Computed values

amorphous Ni48Al12N40 (a-Ni48Al12N40), melt-quenched, begun with parallel moments, atoms at rest by PBEsol + Kubo-Greenwood (remark: this method missed its lab check on glasses; the true value may be far higher, owing to localization; some light atoms bonded to each other; partly a metal with trapped N2 molecules; its elements have begun to separate, so it may depend on the cell's size; not fully relaxed; a learned potential made the glass) -> residual resistivity of one spin channel alone, spin parallel to the starting moments 640 μΩ cm, residual resistivity of one spin channel alone, spin antiparallel to the starting moments 630 μΩ cm
amorphous Ni5Al3 (a-Ni5Al3), melt-quenched, begun with parallel moments, atoms at rest by r2SCAN + Kubo-Greenwood on PBEsol geometries (remark: the same calculation in PBEsol missed its lab check on glasses; this functional tends to overestimate metals' moments; a learned potential made the glass) -> residual resistivity of one spin channel alone, spin parallel to the starting moments 180 μΩ cm, residual resistivity of one spin channel alone, spin antiparallel to the starting moments 180 μΩ cm
amorphous Ni48Al12O40 (a-Ni48Al12O40), melt-quenched, begun with parallel moments, atoms at rest by LDA + Kubo-Greenwood on PBEsol geometries (remark: the same calculation in PBEsol missed its lab check on glasses; the true value may be far higher, owing to localization; functionals differ widely on it; its elements have begun to separate, so it may depend on the cell's size; a learned potential made the glass) -> residual resistivity of one spin channel alone, spin parallel to the starting moments 1000 μΩ cm, residual resistivity of one spin channel alone, spin antiparallel to the starting moments 590 μΩ cm
amorphous Co35Ta65, melt-quenched, begun with parallel moments, atoms at rest by LDA + Kubo-Greenwood on PBEsol geometries (remark: the same calculation in PBEsol missed its lab check on glasses; a learned potential made the glass) -> residual resistivity of one spin channel alone, spin parallel to the starting moments 260 μΩ cm, residual resistivity of one spin channel alone, spin antiparallel to the starting moments 260 μΩ cm
ScSi (space group Cmcm), randomly placed Si vacancies, 6.2 per 100 lattice sites, or 12% of the Si sites, begun with parallel moments, atoms at rest, averaged over directions by r2SCAN + Kubo-Greenwood on PBEsol geometries (remark: over 15% unsure, as the sampled cells differ; from only two cells; this functional tends to overestimate metals' moments; relaxed without spin) -> residual electrical resistivity of the up-spin subband alone (initial moments taken as spin up) 240 μΩ cm, residual electrical resistivity of the down-spin subband alone (initial moments taken as spin up) 240 μΩ cm
CoSi (cobalt monosilicide) (space group P2_13, cubic), randomly located carbon interstitial defects (C_i), 6.2 per 100 lattice sites, begun with parallel moments, atoms at rest, averaged over directions by LDA + Kubo-Greenwood on PBEsol geometries (remark: not checked against measurements; unreliable and perhaps mostly an artifact, as the method gives even the perfect crystal a sizable resistivity; the host has few or slow carriers, so it may be off severalfold; the interstitials may not be on their most stable site; another site could change it twofold or more; a cell changed shape, which a film might not allow; not fully relaxed) -> residual electrical resistivity of the up-spin subband alone (initial moments taken as spin up) 730 μΩ cm, residual electrical resistivity of the down-spin subband alone (initial moments taken as spin up) 730 μΩ cm